DFT results

Zn$_5$Sr (space group P6/mmm, #191) was studied in HISS, where its theoretical E$_{gap}$ equals 0.0 eV.
zinc-blende BeS (space group F-43m) was studied in r2SCAN, where its mean atomic volume equals 14 Å³ per atom.